First-principles data

Cd1 Te1 (#216), in shear on (110) along [1-10], other stresses relaxed by PBEsol → true stress in shear at 21% strain 1.50 GPa, true stress in shear at 24.5% strain 1.65 GPa, true stress in shear at 28% strain 1.78 GPa, true stress in shear at 31.5% strain 1.89 GPa, true stress in shear at 35% strain 2.00 GPa, true stress in shear at 38.5% strain 2.12 GPa